When Ba2ScVO6 (Fm-3m) is calculated with DFT-PBEsol, the average volume per atom is 12.8 A^3/atom.

When ZrSSe (P21/m) (-0.75% isotropic strain within the (100) plane) is calculated with rVV10, the average volume per atom is 24.5 A^3/atom.

We ran hybrid DFT (HSE06) on GdOF (R-3m) and found that its average volume per atom is 13.9 A^3/atom.

When Ti2RuZn (P4/mmm) is calculated with AM05, the average volume per atom is 14.5 A^3/atom.